DFT results

At the r2SCAN with HSE06's shift level, amorphous zirconium titanium oxide (Zr0.53Ti0.47O2) (remark: a learned potential made the glass) shows a computed optical gap E_opt from Tauc extrapolation of 4.24 eV and an index of refraction (n) for 633 nm light of 2.283.
According to r2SCAN with HSE06's shift, amorphous Hf58Lu42 oxide (remark: a learned potential made the glass) has a computed optical gap E_opt from Tauc extrapolation of 5.45 eV and an index of refraction (n) for 633 nm light of 2.056.
According to r2SCAN with HSE06's shift, amorphous Si86B14 oxynitride with 86% N (remark: a learned potential made the glass) has a computed optical gap E_opt from Tauc extrapolation of 4.39 eV and an index of refraction (n) for 633 nm light of 1.966.
At the r2SCAN with HSE06's shift level, a-SiLaTiAlOx (Si:La:Ti:Al = 50:21:19:10) (remark: a learned potential made the glass) shows a computed optical gap E_opt from Tauc extrapolation of 4.59 eV and an index of refraction (n) for 633 nm light of 1.790.
According to r2SCAN with HSE06's shift, a-TiNbBiOx (Ti:Nb:Bi = 56:30:14) (remark: a learned potential made the glass) has a computed optical gap E_opt from Tauc extrapolation of 3.86 eV and an index of refraction (n) for 633 nm light of 2.377.
According to r2SCAN with HSE06's shift, amorphous Ge29As21Te42Se8 (remark: a learned potential made the glass; this method failed a lab check: Tauc gap, between like materials) has a computed optical gap E_opt from Tauc extrapolation of 0.687 eV.
At the r2SCAN with HSE06's shift level, a-SiBPOx (Si:B:P = 50:38:12) (remark: a learned potential made the glass) shows a computed optical gap E_opt from Tauc extrapolation of 8.14 eV and an index of refraction (n) for 633 nm light of 1.465.
At the r2SCAN with HSE06's shift level, a-BSiCaOx (B:Si:Ca = 45:30:25) (remark: a learned potential made the glass) shows a computed optical gap E_opt from Tauc extrapolation of 6.84 eV and an index of refraction (n) for 633 nm light of 1.574.
According to r2SCAN with HSE06's shift, a-SnGeWOx (Sn:Ge:W = 54:26:20) (remark: a learned potential made the glass) has a computed optical gap E_opt from Tauc extrapolation of 3.50 eV and an index of refraction (n) for 633 nm light of 1.942.
At the r2SCAN with HSE06's shift level, a-Ga–Ge–Sb–S (10 at.% Ga, 18 at.% Ge, 32 at.% Sb and 40 at.% S) (remark: a learned potential made the glass; this method failed a lab check: Tauc gap, between like materials) shows a computed optical gap E_opt from Tauc extrapolation of 0.604 eV.
At the r2SCAN with HSE06's shift level, a-Hf-Al-Si-O-N (cation ratio Hf:Al:Si = 70:25:5, N/(N+O) = 0.5) (remark: a learned potential made the glass) shows a computed optical gap E_opt from Tauc extrapolation of 3.54 eV and an index of refraction (n) for 633 nm light of 2.313.
At the r2SCAN with HSE06's shift level, a-Zr-Hf-La-O-N (cation ratio Zr:Hf:La = 50:30:20, N/(N+O) = 0.15) (remark: a learned potential made the glass) shows a computed optical gap E_opt from Tauc extrapolation of 3.99 eV and an index of refraction (n) for 633 nm light of 2.230.
At the r2SCAN with HSE06's shift level, a-Si-Y-O-N (cation ratio Si:Y = 61:39, N/(N+O) = 0.3) (remark: a learned potential made the glass) shows a computed optical gap E_opt from Tauc extrapolation of 4.78 eV and an index of refraction (n) for 633 nm light of 1.872.
At the r2SCAN with HSE06's shift level, a-Hf-La-O-N (cation ratio Hf:La = 71:29, N/(N+O) = 0.13) (remark: a learned potential made the glass) shows a computed optical gap E_opt from Tauc extrapolation of 4.10 eV and an index of refraction (n) for 633 nm light of 2.169.
At the r2SCAN with HSE06's shift level, a-ZrTiPbOx (Zr:Ti:Pb = 50:28:22) (remark: a learned potential made the glass) shows a computed optical gap E_opt from Tauc extrapolation of 3.86 eV and an index of refraction (n) for 633 nm light of 2.255.
According to r2SCAN with HSE06's shift, a-Al-Y-Si-B-O-N (cation ratio Al:Y:Si:B = 37:25:24:14, N/(N+O) = 0.5) (remark: a learned potential made the glass) has a computed optical gap E_opt from Tauc extrapolation of 4.41 eV and an index of refraction (n) for 633 nm light of 1.955.